[LDA (VWN)] TaTiNb4Ge4 [P4/m] (remark: doubtful: it includes the strain energy of another functional's geometry): mixing enthalpy with respect to P4/mbm TiNb2Ge2 and P4/mbm TaNb2Ge2 = -3.126 meV per atom